the H3PO4-facilitated splitting of the Si–N linkage of SiF3-NHSi(NH2)3 (a molecular model of silicon nitride) by water in aqueous media (3 extra explicit H2O, [etchant] = 1 M, associative pathway) was studied in ωB97M-V/SMD//B3LYP-D4 (remark: this method missed its lab check), where its Gibbs energy of the reactant complex relative to the separated reactants (25 °C) equals -3.5 kJ/mol, its Gibbs energy of the first transition state relative to the separated reactants (Si-O forms, 25 °C) equals 11.1 kJ/mol, its Gibbs energy of the first intermediate relative to the separated reactants (adduct, 25 °C) equals -2.2 kJ/mol, its Gibbs energy of the second transition state relative to the separated reactants (H transfer, 25 °C) equals 3.8 kJ/mol, its Gibbs energy of the second intermediate relative to the separated reactants (adduct, 25 °C) equals -43.2 kJ/mol and its Gibbs energy of the third transition state relative to the separated reactants (H transfer, 25 °C) equals -22.3 kJ/mol.
An Y substitutional on W in tungsten mononitride (space group Pm-3m) (rich limits from the elemental reference phases or the onset of spontaneous vacancy formation, neglecting secondary compound phases) was studied in optB86b-vdW on r2SCAN geometries (remark: not checked against measurements), where its solution energy (W-rich, Y from bulk Y) equals 1.06 eV and its solution energy (N-rich, Y from bulk Y) equals -0.03 eV.
CH3OH* dissociating to CH3* + OH* on Rh(211) carrying 1.7 preadsorbed (EtCp) per square nanometre (surface cell area 1.78 nm²) was studied in harmonic transition-state theory on optB88-vdW//rev-vdW-DF2 (remark: the same calculation in rev-vdW-DF2 missed its lab check on clean surfaces' barriers; a lower path, on which other bonds change too, may exist), where its log10 of the forward rate constant in s⁻¹ (200 °C) equals -2.3, its log10 of the forward rate constant in s⁻¹ (300 °C) equals 0.4, its log10 of the forward rate constant in s⁻¹ (400 °C) equals 2.3, its log10 of the backward rate constant in s⁻¹ (300 °C, per site at unit coverages) equals -7.8 and its log10 of the reaction probability per collision from the gas (300 °C, if the layer doesn't block it) equals -8.8.
A C atom (bonded to 3 H and C; one of 9 alike) of intact adsorbed Al(tBu)3 on hydroxylated α-cristobalite SiO2(101) (single silanols, 4.9 OH/nm²) (0.61 nm⁻² coverage) was studied in PBEsol ΔSCF on r2SCAN+rVV10 geometries (remark: not checked against measurements), where its core-level C 1s binding-energy shift (relative to C bonded to 3 H and C in gaseous Al(tBu)3, a mean over 9 such atoms) equals -0.88 eV.
The complex formed by a Nb substitutional on Hf and the F interstitial in monoclinic hafnium oxide (space group P2_1/c) (charge +1, spin 1/2, about C1 symmetry, nucleus: Nb with 7 O at 1.90 to 2.28 Å, part of the defect, 3.88 Å from the atom with the most spin) was studied in PBEsol on HSE06 geometries, where its net spin on the atom (in its Voronoi cell) equals 0.000 electrons.
Within optB88-vdW on rev-vdW-DF2 geometries, an ordered monolayer of the alcohol C18H38O (R-OH → RO* + ½ H2, R = octadecyl) on bare (110) surface of RuAl (coverage 3.99 molecules nm⁻², 1 per surface cell) (remark: this kind of calculation missed its lab check; r2SCAN+rVV10's magnetism here may be an artefact; such changes were mostly too negative; noisy by about 0.05 eV) is found to have a change in work function on coating of -1.90 eV.
Within HSE06 on r2SCAN+rVV10 geometries, rock-salt CaO with 2 Mg for Ca in 16 formula units (one quasi-random cell, stress-free, space group Fmmm) (remark: not checked against measurements) is found to have a calculated band gap of 5.50 eV.
Within r2SCAN, diffusion of interstitial Sb in palladium silicide (space group P-62m) is found to have a Bader charge of Sb (at the transition state) of 0.36 e, a magnetic moment of Sb (at the transition state) of 0 μB, a relaxation volume (at the transition state) of 38.1 Å³, a shortest Sb-Si distance (at the transition state) of 2.47 Å and a shortest Sb-Pd distance (at the transition state) of 2.54 Å.
a freestanding (010)-oriented ZrO2 thin film 6 cation layers thick, cut from the ferroelectric orthorhombic Pca2_1 phase (polar axis c, 2×1 cell, bare, doped with 2 N for O and 1 O vacancy per 54 Å² cell, dopants in the middle layers) was studied in r2SCAN+rVV10 (remark: not checked against measurements), where its mean change on doping in the bond vectors of cation layer 1 (counted from the surface, mean of both faces) equals 0.17 Å, its mean change on doping in the bond vectors of cation layer 2 (counted from the surface, mean of both faces) equals 0.41 Å and its mean change on doping in the bond vectors of cation layer 3 (counted from the surface, mean of both faces) equals 0.27 Å.
Within binary-encounter-Bethe (BEB) theory on G0W0 levels//ωB97X-D3(BJ), gaseous PH2(NHMe) (name: (methylamino)phosphine) (remark: not checked against measurements) is found to have an electron-impact ionization rate coefficient (Maxwellian electrons, kT = 2 eV) of 3.4e-16 m³/s, an electron-impact ionization rate coefficient (Maxwellian electrons, kT = 3 eV) of 2.5e-15 m³/s, an electron-impact ionization rate coefficient (Maxwellian electrons, kT = 5 eV) of 1.5e-14 m³/s and an electron-impact ionization rate coefficient (Maxwellian electrons, kT = 10 eV) of 7.5e-14 m³/s.
Within B3LYP-D4/C-PCM, the first intermediate in the aqueous cleavage of the Si-O bond of Si(NH2)2(OH)-OSiH3 (a cluster model of silicon oxynitride) by HF with HCl (3 further explicit waters, etchant at 1 mol/L, its parts already together, associative path; at this point: adduct) is found to have a Si-O distance (bond to the leaving group) of 1.658 Å, a Si-F distance (new bond) of 1.711 Å and an angle between the new bond and the bond to the leaving group of 93 degrees.
18.6 Cl/nm² adsorbed on the initially bare 4H-SiC (11-20) surface (1.07 nm² surface cell) was studied in r2SCAN+rVV10 (remark: a rebuilt layer, which a real surface needn't reach; from a provisional projection), where its mean ICOHP of the intact back bonds to Si before the modification (surface C bonded to 1 Cl of the added atoms) equals -8.28 eV and its mean ICOHP of the intact back bonds to Si after the modification (surface C bonded to 1 Cl of the added atoms) equals -7.10 eV.